When BaFe(CO3)2 in P-1 is calculated with HSE06, the sizes of the largest moments within atomic spheres (Fe) is 3.48 μB.
When Ba4CuIr2O9 in P1 is calculated with HSE06, the sizes of the largest moments within atomic spheres (Cu) is 0.69 μB.
When MnPt3O6 in Cmmm is calculated with HSE06, the sizes of the largest moments within atomic spheres (Mn) is 4.31 μB.
When Cd2Ga3CrO8 in R-3m is calculated with HSE06, the sizes of the largest moments within atomic spheres (Cr) is 2.51 μB.
We ran HSE06 on Y2CoO5 in Pnma and found that its sizes of the largest moments within atomic spheres (Co) is 2.31 μB and its sizes of the largest moments within atomic spheres (O) is 0.38 μB.
When Cs3LiFeO4 in Cc is calculated with HSE06, the sizes of the largest moments within atomic spheres (Fe) is 3.03 μB and the sizes of the largest moments within atomic spheres (O) is 0.13 μB.
When C9H10CuN6O in P-1 is calculated with HSE06, the sizes of the largest moments within atomic spheres (Cu) is 0.69 μB.
When V2S in P4/nmm is calculated with HSE06, the sizes of the largest moments within atomic spheres (V) is 1.26 μB.